When Bi_{Se} in WMoS3Se in P3m1 (site fraction 1/4) is calculated with PBE (remark: doubtful: it includes the strain energy of another functional's geometry), the ΔE_sub is 2.13 eV. We ran PET-OMat-S (machine-learned potential) on Cu_{Ru} in ReRuB4 in P-6m2 (site fraction 1/4) and found that its ΔE_sub is 2.48 eV. When P_{S} in VSSe in P63mc (site fraction 1/8) is calculated with PBE+D3(BJ), the ΔE_sub is 1.42 eV. When Sb_{Sn} (site 8 of 10) in Sn5Ge in P1 (site fraction 1/20) is calculated with r2SCAN (remark: doubtful: it includes the strain energy of another functional's geometry), the ΔE_sub is 0.25 eV. We ran PBE+D3(BJ) on O substituting for Cl in ZrPCl in P3m1 (under +2.4% of biaxial strain in the (0001) plane, 1 in 9) and found that its ΔE_sub is -0.23 eV. When Cd_{Tl} in NaTlIn2C2 in P-6m2 (site fraction 1/4) is calculated with WC (remark: doubtful: it includes the strain energy of another functional's geometry), the ΔE_sub is 0.64 eV. We ran LDA on Au_{Al} in L12 tantalum trialuminide (site fraction 1/24) (remark: doubtful: it includes the strain energy of another functional's geometry) and found that its ΔE_sub is -1.00 eV. We ran PBEsol on Ca_{Sc} in LuScSi2O7 in C2 (site fraction 1/4) (remark: doubtful: it includes the strain energy of another functional's geometry) and found that its ΔE_sub is 3.77 eV. When I_{Br} (site 1 of 2) in ordered LiBr0.5Cl0.5 in Imma (site fraction 1/8) is calculated with WC (remark: doubtful: it includes the strain energy of another functional's geometry), the ΔE_sub is 0.85 eV. We ran PET-OMat-S (machine-learned potential) on Al substituting for Si in Si2N2O in Cmc21 (1 in 12) and found that its ΔE_sub is 0.60 eV. We ran rev-vdW-DF2 on I_{Te} in a sheet of hafnium silicon telluride (in-plane biaxial strain ε = +0.5%, substitution fraction 1/8) (remark: doubtful: it includes the strain energy of another functional's geometry) and found that its ΔE_sub is -0.10 eV. We ran PBEsol on Mn_{Mo} (site 1 of 2) in molybdenum mononitride in P63/mmc (-0.8% (0001) epitaxial strain, dopant fraction 1/16) and found that its ΔE_sub is 0.73 eV. When P_{C} (site 3 of 4) in Si2CGe in P3m1 (site fraction 1/12) is calculated with r2SCAN, the ΔE_sub is -0.55 eV. We ran PBE+D3(BJ) on Br_{Te} (site 1 of 2) in WMo3Se6Te2 in P3m1 (site fraction 1/6) and found that its ΔE_sub is 0.38 eV. We ran r2SCAN on Co_{Ni} in NiAs-type nickel(II) telluride (+0.5% (0001) epitaxial strain, dopant fraction 1/16) and found that its ΔE_sub is 0.40 eV. When Sb substituting for Hg in K2HgO2 in I4/mmm (1 in 5) is calculated with PET-OMat-S (machine-learned potential), the ΔE_sub is -0.66 eV. When Si_{As} (site 2 of 2) in ordered TaAs0.75P0.25 in C2 (site fraction 1/12) is calculated with PET-OMAD-S (machine-learned potential), the ΔE_sub is 0.42 eV. We ran PET-OMat-S (machine-learned potential) on Zn_{Al} in aluminum arsenide (site fraction 1/16) and found that its ΔE_sub is 0.87 eV. We ran SevenNet-0 (machine-learned potential) on Pd substituting for Ru in RuB2 in Pmmn (1 in 16) and found that its ΔE_sub is 0.97 eV. We ran MACE-MPA-0 (machine-learned potential) on Al_{Si} in stishovite (silica) (site fraction 1/8) and found that its ΔE_sub is 0.46 eV. We ran SevenNet-l3i5 (machine-learned potential) on Ti_{Zr} in ordered Hf0.25Zr0.75C in Pm-3m (site fraction 1/12) and found that its ΔE_sub is 0.40 eV. We ran PET-MAD-S 1.6 (machine-learned potential) on In_{Si} (next to 4 Si) in ordered Sn0.125Si0.875 in P-43m (site fraction 1/28) and found that its ΔE_sub is 0.58 eV. When N_{O} (next to 2 Ta) in TaNbO5 in Pm (site fraction 1/20) is calculated with MACE-MPA-0 (machine-learned potential) (remark: doubtful), the ΔE_sub is 4.81 eV. When I_{Te} in SnGeSeTe in R3m (site fraction 1/7) is calculated with MACE-MPA-0 (machine-learned potential), the ΔE_sub is -0.09 eV.